DFT results

[transition-state theory on r²SCAN+rVV10] bare a-Al₂O₃, reaction Hf(MeCp)2Me(OMe) → Hf(MeCp)2(OMe)* + Me* (Hf(MeCp)2Me(OMe) = methoxo(methyl)bis(methylcyclopentadienyl)hafnium), 1.11 nm² supercell, gas pressure 10 Pa (remark: this method missed its lab check on sticking probabilities; no saddle was found; one patch of a glass that a learned potential made; the adsorbed molecule has a nearly broken bond; the product can fall back, so it assumes a further step that takes 1 s): log10 of the net rate per site in s⁻¹ at 150 °C, for this reaction in the absence of competing ones = 4.1, log10 of the net rate per site in s⁻¹ at 250 °C, for this reaction in the absence of competing ones = 4.1, log10 of the net rate per site in s⁻¹ at 350 °C, for this reaction in the absence of competing ones = 4.0, log10 of the net rate per site in s⁻¹ at 450 °C, for this reaction in the absence of competing ones = 2.6
[DFT-PBEsol] (2×1) phase of H-covered Si(001), band of the twist of SiH2 bonded to two Si (one mode per cell) at the reacting site before the step H* + H* → H2(g) (with both atoms from the first of two neighbouring top atoms that aren't dimerised (SiH-H and GeH-H); each site atom also has an outer H), in-plane cell area of 2.4 nm² (remark: not checked against measurements; rough, from few k-points): integrated IR absorption intensity per cell, summed over both in-plane polarisations = 13 km/mol
[LAK ΔSCF on r²SCAN geometries] amorphous InGaZnO₄ generated with a cooling rate of 3 K/ps, In atom (with a share of the trapped electrons; neighbours O at 2.10, 2.16 and 2.29 Å; nearest metal Ga at 2.80 Å; 1.72 Å from the defect) at an O vacancy holding one H (charge -1; as H on metal; the missing O was bonded to 1 In, 1 Ga and 1 Zn; nearest metals In at 1.7 Å, Ga at 1.8 Å, Zn at 2.1 Å, Zn at 2.8 Å and Ga at 3.1 Å) (remark: not checked against measurements; a learned potential made the glass; metals trap two of the electrons, and in HSE06 such forms are almost never as stable as charge +1; without the cell's charged background, about 0.2 eV higher per unit of positive charge): In 3d core-level binding energy shift relative to the In average in the defect-free film = -0.07 eV
[rev-vdW-DF2] cyclo[CCHCHCHCH] adsorbed on Si-terminated tetragonal MoSi2(112): net charge of the adsorbed species by Bader analysis = -1.24 e, adsorption-induced work function change at a coverage of one adsorbate per 1.24 nm² = -0.33 eV, highest harmonic vibrational frequency of the adsorbate = 3125 cm⁻¹
[DFT-r2SCAN] Pb2ZrTiO6 [R3m], Sn on Ti's site: Bader charge of the Sn atom in charge state 0 = 2.61 e
[transition-state theory on r²SCAN+rVV10] hydrogen-terminated 4H-SiC(0001) surface with one H bonded to each topmost Si, reaction Si-H* + MoOCl4 → Si-MoOCl3* + HCl, 0.98 nm² supercell, gas pressure 10 Pa (remark: this method missed its lab check on sticking probabilities; a lower path may exist; a spin crossing wasn't calculated; a structure isn't fully relaxed; an electron probably moves on adsorption; on the hexagonally stacked one of this polytype's two terraces; the product isn't quite the equation's; with estimated vibrations): log10 of the net rate per site in s⁻¹ at 150 °C, for this reaction in the absence of competing ones = -28.0, log10 of the net rate per site in s⁻¹ at 250 °C, for this reaction in the absence of competing ones = -22.9, log10 of the net rate per site in s⁻¹ at 350 °C, for this reaction in the absence of competing ones = -19.3, log10 of the net rate per site in s⁻¹ at 450 °C, for this reaction in the absence of competing ones = -16.8
[rev-vdW-DF2] the reaction NH3* → NH2* + H* on Ir(111) precovered with 1.2 (EtCp) per nm², 1.61 nm² cell (remark: this method missed its lab check on clean surfaces' barriers): energy barrier for the surface reaction from the adsorbed initial state = 1.20 eV, reverse activation barrier from the separately adsorbed products = 0.80 eV
[rev-vdW-DF2] hydroxylated monoclinic HfO2(-111), with 2.3 terminal OH and 2.3 bridging OH per nm², band of the O-H stretch of hydrogen-bonded OH bonded to two Hf (one mode per cell) at the reacting site before the step Mo(CO)6 → Mo(CO)5* + CO, 1.3 nm² cell: mean bond length ⟨r⟩ of the stretching bonds = 1.012 Å
[RPBE on rescaled PBEsol geometries] Mo [Im-3m], adsorbed atomic C on the (110) surface, unreconstructed, with the step along [1-11], on the vicinal (5 4 -1) surface with terraces 11.5 Å wide, one C per 8.1 Å of step, with C at the step, bonded to 1 Mo of the step's edge, 1 Mo of the terrace and 2 Mo of the step's foot (remark: not checked against measurements): relative energy ΔE with respect to the most favorable terrace site = 0.14 eV
[r²SCAN+rVV10] amorphous porous organosilicate (SiCOH) with a 2:3 molar ratio of methyl groups to silicon (Si₂₇C₁₈O₄₅H₅₄ structural model), reaction Si-CH3 + NH3 → Si-NH2 + CH4 of one molecule with one Si-CH3 bond, at one 1.84 Å bond picked for a low transition state and for a low product, with the attacked Si bonded to 3 O and 1 C, and the leaving C to 3 H and 1 Si at angles of 111°, 111° and 111° to the bond, at the transition state (remark: the glass is a bond-switching model): Bader charge on the attacked Si atom = 3.17 e, Bader charge on the leaving C atom = -0.43 e, q_Bader(N of the molecule) = -1.53 e, AIM charge on the hydrogen atom being transferred = 0.50 e
[r²SCAN+rVV10] hexane adsorbed on α-cristobalite SiO2(101) with 4.9 single silanols per nm², 0.61 intact molecules per nm²: smallest interatomic distance between non-bonded adsorbate C and surface H atoms = 2.62 Å
[ωB97M-V//ωB97X-D3(BJ)] gaseous Ga(NH3), name: amminegallium: Ga 4p character of the orbital vacated on vertical ionization = 94 %, share of the vertical-ionization hole orbital not accounted for by the isolated atoms' occupied shells = 6 %, RMS radius of the orbital vacated by vertical ionization = 2.1 Å
[optB88-vdW//rev-vdW-DF2] the reaction Ru(CO)4* → Ru(CO)3* + CO* on Ru(0001) precovered with 7.9 O per nm², 1.02 nm² cell (remark: the same calculation in rev-vdW-DF2 missed its lab check on clean surfaces' barriers; the clean surface's value is doubtful): change in apparent activation energy relative to the clean surface, both measured from the gas phase = 1.32 eV
[HSE06 (partly with r²SCAN force constants) + T-matrix and Boltzmann transport] c-BN, Cuᵢ, +1 charge state, 1 × 10²⁰ defects per cm³, excluding phonon scattering by free carriers (remark: the same calculation in r2SCAN missed its lab check on dopants that give free carriers; the defect's scattering is probably a little low; may not be converged in the phonon mesh; from a small supercell, whose images affect the defect strongly): κ_L reduction at 300 K = 73 %, thermal resistivity increment ΔW (300 K) = 2.9 m K/kW
[transition-state theory with Eckart tunneling on CCSD(T)//ωB97X-D3(BJ)] gas-phase ligand exchange SiH3N(CH3)2 + AlH(CH3)2 → SiH4 + Al(N(CH3)2)(CH3)2 (remark: not checked against measurements; overstated, as the saddle lies below the reactants): log₁₀ of the second-order rate constant (cm³ molecule⁻¹ s⁻¹) in the infinite-pressure limit at 100 °C = -10.4, log₁₀ of the second-order rate constant (cm³ molecule⁻¹ s⁻¹) in the infinite-pressure limit at 200 °C = -11.5, log₁₀ of the second-order rate constant (cm³ molecule⁻¹ s⁻¹) in the infinite-pressure limit at 300 °C = -12.3, log₁₀ of the second-order rate constant (cm³ molecule⁻¹ s⁻¹) in the infinite-pressure limit at 400 °C = -12.7
[ωB97M-V//ωB97X-D3(BJ)] WF₄⁺ formation from gaseous WF₄Cl⁺ by neutral loss of Cl (remark: not checked against measurements): D(0 K) = 3.23 eV
[harmonic transition-state theory on r²SCAN+rVV10//rev-vdW-DF2] WHBr* → WBr* + H* on W(110) (remark: the same calculation in rev-vdW-DF2 missed its lab check on barriers): log10 k_fwd (s⁻¹) at 200 °C = 7.9, log10 k_fwd (s⁻¹) at 300 °C = 8.8, log10 k_fwd (s⁻¹) at 400 °C = 9.5, log10 of the backward rate constant in site⁻¹ s⁻¹ at 300 °C and unit coverages = 9.4
[RPBE on rescaled rev-vdW-DF2 geometries] Cl in place of one Si atom in the top plane of the Si-terminated NbSi2(10-12) surface, Cl relaxes off the site (remark: the same calculation in rev-vdW-DF2 missed its lab check on pure metals): E_f(Cl_Si) vs. HCl(g) − 0.5 H₂(g) and solid Si = -0.58 eV, energy change on moving the impurity to this site from an equivalent site 4.1 Å below the surface = -4.02 eV
[r²SCAN with HSE06 band edges] ordered Ga₀.₁₂₅Al₀.₈₇₅N [No. 8], C_Ga, ordered phase of the alloy (remark: this method missed its lab check): most positive stable charge state = 1 e, minimum stable charge state = -1 e
[HSE06 (relaxed in HSE06) + transition-state theory with r²SCAN prefactors] H interstitial in 1:1:4 (In:Ga:Zn) amorphous In-Ga-Zn oxide, site-averaged value (remark: a learned potential made the glass; not checked against measurements; only 11 of 24 sites gave a value; in r2SCAN it would probably ionise first at some sites; a larger cell would probably lower r2SCAN's barrier at most sites): log10 hopping rate [s⁻¹], metal-bound H to OH, lowest-E_a hop, charge state -1, 100 °C = -1.4, log10 hopping rate [s⁻¹], metal-bound H to OH, lowest-E_a hop, charge state -1, 250 °C = 2.8, log10 hopping rate [s⁻¹], metal-bound H to OH, lowest-E_a hop, charge state -1, 400 °C = 5.2